Relaxed structures from a DFT study of the aqueous equilibrium [Ce(C2H4NO2)2(H2O)5]⁺ + C2H4NO2⁻ ⇌ [Ce(C2H4NO2)3(H2O)3] + 2 H2O; ligand, in any protonation state: glycinate

They can include metastable forms and fragments. Learned potentials proposed many of the starting structures.

A dissolved species (6 C, 1 Ce, 16 H, 3 N and 8 O atoms, doublet), relaxed in B3LYP-D4 in a continuum of water:
34
pbc="F F F"
Ce 0.28 -0.509 -0.435
N -0.81 -1.851 1.598
C -1.572 -0.937 2.453
C -0.91 0.44 2.548
O -0.042 0.723 1.652
O -1.265 1.215 3.458
H -0.043 -2.274 2.125
H -1.401 -2.622 1.284
H -1.738 -1.325 3.471
H -2.565 -0.773 2.003
N 2.194 1.37 -0.575
C 3.242 1.136 0.425
C 3.452 -0.353 0.716
O 2.519 -1.152 0.358
O 4.493 -0.702 1.308
H 2.583 1.287 -1.517
H 1.841 2.325 -0.497
H 2.931 1.594 1.378
H 4.211 1.585 0.153
N -1.012 1.732 -1.08
C -2.424 1.626 -0.697
C -2.972 0.212 -0.91
O -2.114 -0.724 -1.052
O -4.209 0.045 -0.901
H -0.593 2.56 -0.653
H -0.93 1.858 -2.091
H -3.074 2.344 -1.223
H -2.516 1.836 0.381
O 0.797 -0.358 -3.02
O 0.181 -2.963 -1.376
H 0.803 0.534 -3.4
H -0.526 -3.528 -1.028
H 0.994 -3.483 -1.273
H 0.197 -0.869 -3.586

A dissolved species (6 C, 1 Ce, 18 H, 3 N and 9 O atoms, doublet), relaxed in B3LYP-D4 in a continuum of water:
37
pbc="F F F"
Ce 0.217 -0.104 0.606
N 1.156 0.46 -1.846
C 2.566 0.093 -2.023
C 3.34 0.051 -0.701
O 2.656 -0.013 0.376
O 4.588 0.045 -0.746
H 0.58 0.024 -2.568
H 1.037 1.468 -1.964
H 3.099 0.755 -2.724
H 2.625 -0.924 -2.442
N -2.702 -1.118 -1.719
C -3.581 -1.744 -0.73
C -2.96 -1.893 0.662
O -1.772 -1.477 0.852
O -3.666 -2.431 1.543
H -1.908 -1.728 -1.93
H -3.209 -0.996 -2.598
H -3.928 -2.748 -1.034
H -4.483 -1.123 -0.613
N 0.795 2.532 0.647
C 1.105 2.963 2.013
C 0.281 2.205 3.057
O -0.242 1.097 2.685
O 0.188 2.678 4.207
H 1.554 2.794 0.016
H -0.04 3.014 0.308
H 2.162 2.733 2.228
H 0.973 4.046 2.172
O 1.081 -1.683 2.524
O 0.73 -2.428 -0.553
O -1.669 1.094 -0.663
H 0.521 -1.674 3.317
H -0.062 -2.874 -0.892
H -2.107 0.304 -1.15
H -1.455 1.754 -1.339
H 1.132 -2.617 2.265
H 1.401 -2.535 -1.245

A dissolved species (6 C, 1 Ce, 20 H, 3 N and 10 O atoms, doublet), relaxed in B3LYP-D4 in a continuum of water:
40
pbc="F F F"
Ce 0.088 0.543 -0.282
N 1.617 -1.366 -1.372
C 1.04 -1.922 -2.595
C 0.245 -0.871 -3.376
O -0.058 -1.115 -4.565
O -0.087 0.188 -2.747
H 2.508 -0.91 -1.572
H 1.817 -2.094 -0.683
H 1.785 -2.376 -3.269
H 0.325 -2.717 -2.326
N 0.218 -0.568 3.721
C 0.903 -1.803 3.284
C 1.706 -1.598 1.998
O 1.724 -0.431 1.497
O 2.28 -2.601 1.526
H 0.893 0.178 3.921
H -0.474 -0.211 2.917
H 1.573 -2.165 4.077
H 0.141 -2.574 3.104
N -2.483 0.805 -1.023
C -2.699 1.964 -1.892
C -1.722 3.104 -1.589
O -0.698 2.819 -0.881
O -1.96 4.233 -2.067
H -2.836 -0.044 -1.466
H -3.007 0.913 -0.153
H -2.515 1.67 -2.937
H -3.728 2.359 -1.847
O -1.127 -1.875 0.053
O -1.269 0.123 1.738
O 1.152 2.269 1.492
O 2.285 1.691 -1.251
H 0.473 2.66 2.064
H -2.086 0.596 1.945
H 2.346 2.635 -1.038
H -1.384 -1.392 0.883
H 1.546 1.55 2.019
H -0.317 -0.735 4.579
H -0.524 -2.58 0.33
H 2.309 1.65 -2.22

A dissolved species (6 C, 1 Ce, 14 H, 3 N and 7 O atoms, doublet), relaxed in B3LYP-D4 in a continuum of water:
31
pbc="F F F"
Ce 0.659 0.027 0.263
N 0.291 -2.028 -1.447
C -0.389 -3.128 -0.757
C 0.023 -3.233 0.715
O 0.589 -2.206 1.233
O -0.236 -4.282 1.334
H 1.23 -2.318 -1.732
H -0.205 -1.79 -2.307
H -1.474 -2.932 -0.762
H -0.236 -4.109 -1.238
N -0.321 1.153 -1.931
C -1.734 0.825 -2.143
C -2.462 0.521 -0.831
O -1.731 0.291 0.196
O -3.706 0.483 -0.832
H -0.211 2.157 -1.762
H 0.226 0.945 -2.768
H -1.803 -0.09 -2.754
H -2.286 1.612 -2.682
N 0.241 0.655 2.825
C 0.228 2.11 3.011
C 1.183 2.828 2.051
O 1.568 2.174 1.02
O 1.503 4.006 2.3
H 1.016 0.237 3.346
H -0.613 0.24 3.201
H 0.461 2.42 4.043
H -0.781 2.488 2.78
O 2.852 0.152 -1.127
H 2.854 -0.237 -2.016
H 3.262 1.026 -1.228

A dissolved species (6 C, 1 Ce, 18 H, 3 N and 9 O atoms, doublet), relaxed in B3LYP-D4 in a continuum of water:
37
pbc="F F F"
Ce -0.004 -0.407 -0.116
N 1.418 1.752 0.58
C 1.446 2.734 -0.509
C 1.451 2.069 -1.888
O 1.106 0.842 -1.941
O 1.756 2.763 -2.881
H 2.363 1.42 0.783
H 1.078 2.191 1.436
H 2.298 3.431 -0.447
H 0.529 3.343 -0.462
N -0.124 -0.254 2.556
C 0.769 -1.229 3.191
C 0.83 -2.55 2.417
O 0.409 -2.539 1.212
O 1.31 -3.55 2.992
H 0.049 0.679 2.934
H -1.098 -0.472 2.779
H 1.793 -0.821 3.196
H 0.503 -1.446 4.238
N -1.823 -0.012 -2.048
C -2.207 1.402 -2.101
C -2.219 2.049 -0.713
O -1.616 1.424 0.224
O -2.785 3.153 -0.578
H -2.638 -0.591 -1.841
H -1.477 -0.318 -2.959
H -1.459 1.953 -2.693
H -3.185 1.571 -2.58
O -2.23 -1.757 0.62
O 0.183 -2.448 -1.792
O 2.587 -1.049 -0.051
H -1.769 -2.529 0.992
H -2.815 -2.115 -0.065
H -0.527 -2.645 -2.422
H 0.279 -3.255 -1.26
H 3.086 -0.784 -0.839
H 2.73 -2.004 0.034

A dissolved species (6 C, 1 Ce, 16 H, 3 N and 8 O atoms, doublet), relaxed in B3LYP-D4 in a continuum of water:
34
pbc="F F F"
Ce 0.181 -0.447 -0.421
N -0.667 -1.846 1.689
C -1.5 -1.02 2.569
C -1.072 0.45 2.555
O -0.309 0.823 1.597
O -1.505 1.207 3.444
H 0.189 -2.13 2.173
H -1.155 -2.708 1.441
H -1.519 -1.374 3.612
H -2.538 -1.044 2.201
N 2.141 1.368 -0.306
C 3.17 0.967 0.66
C 3.358 -0.553 0.711
O 2.408 -1.272 0.244
O 4.397 -1.006 1.232
H 2.543 1.424 -1.245
H 1.798 2.306 -0.088
H 2.846 1.271 1.668
H 4.147 1.442 0.477
N -0.946 1.778 -1.392
C -2.373 1.816 -1.056
C -3.008 0.422 -1.055
O -2.212 -0.578 -1.016
O -4.252 0.336 -1.06
H -0.488 2.637 -1.082
H -0.822 1.739 -2.406
H -2.96 2.472 -1.72
H -2.487 2.209 -0.033
O 1.122 -0.393 -2.901
O 0.025 -2.896 -1.365
H 1.066 0.457 -3.365
H -0.865 -3.281 -1.357
H 0.584 -3.544 -0.907
H 0.702 -1.033 -3.498

A dissolved species (6 C, 1 Ce, 22 H, 3 N and 11 O atoms, doublet), relaxed in B3LYP-D4 in a continuum of water:
43
pbc="F F F"
Ce 0.894 -0.166 -0.505
N 1.041 0.223 2.151
C -0.129 0.912 2.695
C -1.39 0.641 1.871
O -1.223 0.18 0.694
O -2.501 0.916 2.371
H 1.9 0.693 2.436
H 1.085 -0.731 2.52
H -0.334 0.662 3.749
H 0.038 2.001 2.65
N -1.699 -3.49 -0.334
C -1.505 -3.287 1.102
C -0.117 -2.771 1.484
O 0.666 -2.378 0.558
O 0.168 -2.738 2.702
H -2.673 -3.741 -0.513
H -1.14 -4.283 -0.657
H -2.22 -2.525 1.453
H -1.695 -4.196 1.7
N -1.112 3.469 -0.322
C -1.933 3.04 -1.462
C -1.546 1.657 -1.996
O -0.305 1.374 -2.026
O -2.449 0.887 -2.402
H -1.123 4.488 -0.251
H -1.521 3.124 0.548
H -3.012 3.046 -1.238
H -1.77 3.742 -2.297
O -0.844 -1.45 -1.896
O 3.386 -0.356 0.377
O 2.723 1.086 -2.109
O 2.149 -1.883 -2.103
O 1.398 2.422 -0.025
H -1.24 -2.182 -1.317
H -1.555 -0.813 -2.119
H 3.596 -1.193 0.82
H 4.008 -0.298 -0.366
H 2.399 1.195 -3.016
H 2.559 1.945 -1.678
H 1.766 -2.772 -2.05
H 3.085 -2 -1.88
H 1.681 2.696 0.86
H 0.491 2.854 -0.176

A dissolved species (6 C, 1 Ce, 20 H, 3 N and 10 O atoms, doublet), relaxed in B3LYP-D4 in a continuum of water:
40
pbc="F F F"
Ce -0.118 -1.263 0.115
N -1.99 0.067 1.495
C -1.482 1.318 2.059
C -0.448 1.989 1.155
O 0.076 1.269 0.232
O -0.136 3.175 1.377
H -2.433 -0.495 2.222
H -2.705 0.264 0.788
H -0.961 1.1 3.006
H -2.273 2.05 2.29
N 2.788 1.672 0.063
C 3.161 1.276 1.443
C 2.632 -0.121 1.767
O 2.283 -0.844 0.786
O 2.562 -0.453 2.971
H 1.737 1.646 -0.038
H 3.18 1.027 -0.633
H 2.737 2.009 2.14
H 4.256 1.289 1.539
N -0.746 0.403 -3.711
C -1.769 1.159 -2.986
C -2.388 0.396 -1.815
O -1.886 -0.732 -1.495
O -3.347 0.933 -1.217
H -1.172 -0.383 -4.207
H -0.328 0.998 -4.43
H -1.306 2.063 -2.557
H -2.595 1.504 -3.632
O 0.087 -3.444 -0.682
O -2.081 -3.167 0.756
O 1.123 -0.571 -2.043
O 0.208 -1.925 2.661
H 3.122 2.618 -0.156
H 0.186 -3.734 -1.599
H -1.968 -3.546 1.64
H -1.398 -3.615 0.185
H 1.576 -1.3 -2.492
H 0.433 -0.215 -2.711
H 0.306 -2.882 2.787
H 1.075 -1.537 2.928

A dissolved species with 12 outer waters (6 C, 1 Ce, 42 H, 3 N and 21 O atoms, doublet), relaxed in B3LYP-D4 in a continuum of water:
73
pbc="F F F"
Ce -0.085 0.143 0.177
N 1.489 2.021 1.305
C 1.463 3.284 0.563
C 1.215 3.079 -0.929
O 0.834 1.918 -1.295
O 1.363 4.047 -1.707
H 2.444 1.651 1.327
H 1.21 2.19 2.272
H 2.383 3.879 0.684
H 0.632 3.906 0.931
N -0.101 -0.266 2.849
C 0.922 -1.239 3.235
C 1.074 -2.344 2.197
O 0.483 -2.184 1.084
O 1.805 -3.329 2.47
H -0.005 0.585 3.404
H -1.031 -0.634 3.063
H 1.899 -0.731 3.293
H 0.745 -1.705 4.219
N -2.072 1.101 -1.357
C -2.376 2.502 -1.063
C -2.136 2.849 0.403
O -1.488 2.006 1.105
O -2.559 3.951 0.823
H -2.895 0.521 -1.188
H -1.836 0.992 -2.343
H -1.704 3.148 -1.648
H -3.406 2.79 -1.327
O -2.389 -1.115 0.718
O -0.467 -1.314 -2.016
O 2.335 -0.614 -0.587
H -2.32 -1.77 1.429
H -2.656 -1.631 -0.086
H -1.401 -1.623 -2.021
H 0.05 -2.142 -1.882
H 2.585 -0.515 -1.541
H 2.685 -1.495 -0.315
O -2.935 -2.44 -1.572
H -3.794 -2.425 -2.018
H -2.647 -3.389 -1.523
O 0.507 0.725 -3.676
H 0.634 1.281 -2.865
H 0.05 -0.061 -3.309
O 1.099 -5.713 1.208
H 1.365 -4.87 1.642
H 0.779 -5.427 0.338
O 0.651 -3.662 -1.129
H 0.697 -3.196 -0.25
H 1.557 -3.926 -1.344
O 3.018 -0.273 -3.214
H 3.153 -1.11 -3.684
H 2.144 0.066 -3.533
O -0.721 2.744 3.637
H -0.915 3.703 3.633
H -1.034 2.465 2.743
O -1.808 -4.884 -1.286
H -1.858 -5.483 -2.046
H -0.873 -4.569 -1.265
O 0.076 3.677 -4.145
H 0.55 3.796 -3.287
H 0.02 2.712 -4.247
O -1.537 5.353 2.923
H -1.943 4.843 2.175
H -2.286 5.741 3.4
O 4.319 0.88 0.662
H 4.748 0.27 1.28
H 3.643 0.331 0.201
O -4.513 0.665 1.122
H -5.309 0.114 1.131
H -3.773 0.029 1.007
O 3.582 -2.936 0.305
H 3.023 -3.257 1.045
H 3.642 -3.685 -0.306

A dissolved species with 12 outer waters (6 C, 1 Ce, 42 H, 3 N and 21 O atoms, doublet), relaxed in B3LYP-D4 in a continuum of water:
73
pbc="F F F"
Ce -0.073 -0.352 0.366
N 1.337 1.721 1.352
C 1.336 2.865 0.441
C 1.285 2.434 -1.021
O 1.062 1.201 -1.25
O 1.426 3.299 -1.915
H 2.286 1.362 1.47
H 1.007 2.012 2.277
H 2.199 3.54 0.575
H 0.433 3.47 0.622
N -0.393 -0.391 3.019
C 0.506 -1.344 3.666
C 0.7 -2.598 2.822
O 0.162 -2.618 1.672
O 1.409 -3.531 3.281
H -0.304 0.536 3.447
H -1.366 -0.677 3.149
H 1.499 -0.882 3.784
H 0.179 -1.652 4.674
N -1.796 0.516 -1.519
C -2.213 1.899 -1.284
C -2.213 2.255 0.198
O -1.684 1.442 1.008
O -2.714 3.362 0.541
H -2.607 -0.103 -1.521
H -1.369 0.432 -2.441
H -1.505 2.585 -1.77
H -3.208 2.13 -1.701
O -2.341 -1.688 0.667
O 0.195 -2.056 -1.621
O 2.423 -1.08 0.53
H -2.033 -2.499 1.101
H -2.784 -1.98 -0.169
H -0.501 -2.128 -2.315
H 0.347 -2.968 -1.273
H 3.077 -0.757 -0.134
H 2.675 -2.016 0.702
O -1.658 -1.997 -3.672
H -1.263 -1.189 -4.094
H -1.584 -2.703 -4.332
O -3.555 5.172 -1.33
H -3.251 4.489 -0.681
H -3.376 4.777 -2.196
O 4.186 -0.293 -1.449
H 3.529 -0.437 -2.169
H 4.871 -0.964 -1.589
O -3.514 -2.425 -1.679
H -2.919 -2.224 -2.439
H -4.344 -1.963 -1.873
O 1.973 -0.496 -3.109
H 1.665 0.269 -2.56
H 1.511 -1.24 -2.661
O -0.185 2.806 -4.098
H 0.444 2.956 -3.348
H 0.203 3.282 -4.847
O -0.272 0.095 -4.706
H 0.578 -0.165 -4.287
H -0.337 1.058 -4.501
O -2.047 4.167 3.039
H -2.325 3.851 2.137
H -2.845 4.107 3.584
O 0.717 -4.361 -0.269
H 0.158 -5.152 -0.296
H 0.445 -3.853 0.543
O 3.155 -3.752 1.055
H 2.522 -4.163 0.433
H 2.675 -3.8 1.909
O -0.049 2.517 3.955
H 0.38 2.981 4.689
H -0.773 3.121 3.652
O 2.848 -3.207 5.585
H 2.325 -3.313 4.752
H 3.672 -3.69 5.421

A dissolved species with 12 outer waters (6 C, 1 Ce, 40 H, 3 N and 20 O atoms, doublet), relaxed in B3LYP-D4 in a continuum of water:
70
pbc="F F F"
Ce -0.15 0.074 -0.472
N -0.546 -1.564 1.607
C -1.256 -0.9 2.703
C -0.948 0.595 2.743
O -0.5 1.12 1.672
O -1.172 1.239 3.792
H 0.394 -1.826 1.915
H -1.017 -2.432 1.348
H -1.043 -1.338 3.692
H -2.342 -0.988 2.536
N 1.408 2.267 -0.431
C 2.36 2.239 0.682
C 2.644 0.822 1.162
O 2.245 -0.13 0.407
O 3.233 0.646 2.252
H 1.897 2.276 -1.328
H 0.861 3.128 -0.368
H 1.948 2.802 1.528
H 3.331 2.701 0.434
N -1.732 2.177 -0.948
C -3.05 1.986 -0.339
C -3.484 0.523 -0.33
O -2.584 -0.353 -0.58
O -4.672 0.259 -0.053
H -1.311 3.035 -0.582
H -1.819 2.293 -1.959
H -3.844 2.583 -0.817
H -3.005 2.3 0.716
O 0.361 0.292 -3.034
O 0.478 -2.358 -1.207
H -0.015 0.997 -3.582
H 0.493 -2.425 -2.19
H 1.367 -2.602 -0.857
H 0.189 -0.568 -3.501
O 0.2 3.649 3.511
H 1.121 3.35 3.687
H -0.341 2.83 3.626
O 0.028 -2.221 -3.899
H 0.514 -2.596 -4.648
H -0.923 -2.504 -4.001
O -3.222 -2.901 -1.351
H -2.997 -1.984 -1.054
H -2.546 -3.477 -0.92
O 2.729 -2.753 0.305
H 2.707 -1.766 0.396
H 3.607 -2.966 -0.043
O -1.157 -4.318 -0.195
H -0.503 -3.688 -0.583
H -0.961 -5.176 -0.6
O -5.457 -2.37 0.329
H -5.214 -1.419 0.238
H -4.776 -2.803 -0.224
O -0.379 4.378 0.887
H -0.139 4.133 1.815
H -0.372 5.346 0.877
O 3.092 0.059 -2.324
H 2.197 0.199 -2.698
H 2.912 -0.064 -1.37
O 2.456 -1.94 3.159
H 2.756 -1.045 2.887
H 2.58 -2.471 2.352
O -2.582 -2.84 -3.983
H -2.806 -3.701 -4.368
H -2.849 -2.904 -3.026
O 2.77 2.637 4.12
H 3.473 3.3 4.048
H 3.004 1.947 3.453
O 4.492 2.444 -2.471
H 3.952 1.619 -2.409
H 3.914 3.145 -2.136

A dissolved species with 12 outer waters (6 C, 1 Ce, 40 H, 3 N and 20 O atoms, doublet), relaxed in B3LYP-D4 in a continuum of water:
70
pbc="F F F"
Ce 0.531 -0.015 -0.775
N -0.076 -1.633 1.262
C -0.783 -0.914 2.319
C -0.319 0.534 2.434
O 0.431 0.988 1.512
O -0.725 1.215 3.409
H 0.812 -1.996 1.612
H -0.619 -2.437 0.94
H -0.693 -1.388 3.311
H -1.858 -0.876 2.081
N 2.592 1.709 -0.785
C 3.536 1.41 0.293
C 3.614 -0.089 0.575
O 2.773 -0.832 -0.039
O 4.455 -0.513 1.394
H 3.031 1.55 -1.694
H 2.325 2.695 -0.769
H 3.192 1.892 1.221
H 4.558 1.779 0.101
N -1.057 2.16 -0.849
C -2.348 1.873 -0.22
C -2.791 0.436 -0.475
O -1.934 -0.352 -1.001
O -3.948 0.09 -0.151
H -0.621 2.965 -0.399
H -1.185 2.41 -1.831
H -3.157 2.548 -0.545
H -2.256 1.992 0.87
O 0.94 0.673 -3.189
O 0.381 -2.376 -1.828
H 0.768 1.631 -3.367
H -0.374 -2.881 -1.429
H 1.199 -2.863 -1.571
H 0.379 0.118 -3.779
O -2.963 -1.476 -3.295
H -3.23 -2.395 -3.149
H -2.633 -1.167 -2.418
O 2.696 -3.389 -0.764
H 2.899 -2.466 -0.452
H 3.473 -3.69 -1.258
O 3.033 -2.286 3.124
H 3.55 -1.757 2.48
H 2.672 -3.04 2.609
O 1.247 4.727 -1.072
H 1.125 4.395 -0.144
H 2.057 5.256 -1.056
O -4.131 -2.635 -0.185
H -4.091 -1.643 -0.211
H -4.743 -2.88 -0.895
O -0.391 -1.431 -4.361
H -1.35 -1.42 -4.136
H -0.005 -1.888 -3.582
O -1.628 -3.687 -0.546
H -2.54 -3.308 -0.46
H -1.754 -4.626 -0.743
O -2.759 0.3 5.013
H -2.017 0.59 4.428
H -3.123 -0.481 4.57
O -1.375 3.857 3.02
H -2.182 3.845 2.482
H -1.164 2.904 3.175
O 1.991 -4.468 1.658
H 2.229 -4.166 0.749
H 1.022 -4.45 1.679
O 0.7 3.383 -3.424
H 0.891 3.829 -2.563
H -0.163 3.728 -3.696
O 0.92 3.711 1.419
H 0.838 2.727 1.439
H 0.127 3.995 1.924
